{"formula": "bare Mo(110)", "case": "band of the C-H stretch of CH bonded to two C and Co (the lower in wavenumber of 2 such; 2 modes per cell) at the reacting site after the step CoCp(CO)2 → Co(C5H5)(CO)* + CO*, 1.1 nm² cell", "xc": "GGA-PBEsol", "remark": "such values missed their lab check in r2SCAN+rVV10; the product may have lower forms", "intensity-weighted mean harmonic frequency [cm^-1]": 3022}
{"formula": "a-SiO2 with 4.1 surface OH sites per nm²", "case": "band of the Si-O stretch of O bonded to Hf and Si (mixed with the Si-O stretch of OH bonded to Si; the lower in wavenumber of 2 such; 4 modes per cell) at the reacting site after the step O-H* + (O)2Hf(C5H5)(NMe2)* → (O)3Hf(C5H5)* + HNMe2 (earlier: HfCp(NMe2)3 binds at O-H and loses NMe2 as HNMe2, then the grafted group loses NMe2 as HNMe2 to another O-H), supercell cross-section 1.5 nm²", "xc": "r2SCAN+rVV10", "remark": "such values missed their lab check in r2SCAN+rVV10; one small patch, and a learned potential made the glass; the product may have lower forms", "intensity-weighted mean harmonic frequency [cm^-1]": 945, "harmonic frequency with H replaced by D [cm^-1]": 940}
{"formula": "zinc blende cadmium(II) telluride", "sg": "F-43m", "case": "Te-site F, charge +1, C2v symmetry, local vibrational mode: the highest of 2, an asymmetric Cd-F-Cd stretch", "xc": "HSE06 at r2SCAN's lattice", "harmonic wavenumber for a supercell of 64 lattice sites with single-k-point sampling [cm^-1]": 323}
{"formula": "wurtzite GaN", "sg": "P63mc", "case": "Al on Ga's site next to Be on Ga's site, charge 0, Cs symmetry, local vibrational mode: the 5th highest of 8, in a phonon gap", "xc": "r²SCAN", "remark": "its lab check passed, but had no case like this", "harmonic frequency [cm^-1]": 440, "harmonic vibrational frequency with one ¹⁴N atom 1.88 Å from the defect's Al replaced by ¹⁵N [cm^-1]": 434}